First-principles data

[r²SCAN+U shifted to the HSE06 gap] rhombohedral Ni₂ScSbO₆ (space group R3, no. 146): direct absorption edge (α = 1 μm⁻¹) = 4.84 eV, calculated offset of the absorption onset above the band gap = 0.38 eV, direct absorption edge (α = 10 μm⁻¹) = 5.16 eV, coefficient of direct absorption for 589 nm light = 0.00 per μm, theoretical maximum power conversion efficiency of a 0.5 μm thick solar cell from direct absorption = 0.0 %
[r²SCAN+U shifted to the HSE06 gap] triclinic Li₅Mn₃Cr₂O₁₀ (space group P1̄, no. 2): direct absorption edge (α = 1 μm⁻¹) = 2.86 eV, calculated offset of the absorption onset above the band gap = 0.07 eV, direct absorption edge (α = 10 μm⁻¹) = 2.93 eV, coefficient of direct absorption for 589 nm light = 0.00 per μm, theoretical maximum power conversion efficiency of a 0.5 μm thick solar cell from direct absorption = 6.0 %